According to DFT (r2SCAN), Ba3Ga2N4 [Pnna] (gap: HSE06, wavelength: 589, thickness: 500) has a computed EP at the smallest direct gap of 0.04 eV. At the r²SCAN+rVV10 level, PbZn2PI3 [Amm2] shows a ρ of 5.23 g/cm3, a formation energy with respect to competing phases of 123 meV atom⁻¹ and a cohesive energy Ec of 2.49 eV/atom. At the PBEsol with the coupling to phonons level, B2 MgAu [Pm-3m] shows a linear specific heat coefficient of 1.79 mJ/(mol K²). At the PBEsol, of the electrons alone, at long wavelengths level, Bi2ZnPdO6 [P2_1/c] shows a RI of 3.248 and a birefringence Δn of 0.270. At the r²SCAN+rVV10 level, Mg(SCN)2 [C2/m] shows a magnetic moment per atom of 0.0 μ_B/atom. According to DFT (r2SCAN), BaPb2BrF5 [P4/nmm] has a ρ of 6.99 g/cm3, a formation energy with respect to competing phases of -27 meV atom⁻¹ and a cohesive energy Ec of 4.39 eV/atom. According to r²SCAN+rVV10, SiSeS [I4_122] has a ρ of 3.19 g/cm3, a formation energy with respect to competing phases of 29 meV atom⁻¹ and a cohesive energy Ec of 4.13 eV/atom. Measurements on SiSeS (phase not stated) find a density of 2.67 g/cm³ (orthorhombic, shock-synthesised, X-ray density). At the r²SCAN+rVV10 level, Ba3Zr2Se3S4 [I4/mmm] shows a ΔHf of -2.2 eV/atom. According to DFT (r2SCAN), Li2Pd3Cu2 [P-3m1] has a magnetic moment per atom of 0.0 μ_B/atom. At the r²SCAN+rVV10, averaged at 300 K level, Hg5As2I4 [Cc] shows an average hole effective mass of 3.36 mₑ. According to r²SCAN+rVV10, K2TlSb2 [Pnma] has a volume per atom of 38 Å³/atom. According to DFT (r2SCAN), CrP2 [I4/mcm] (no spin) has a ΔHf of -0.1 eV/atom.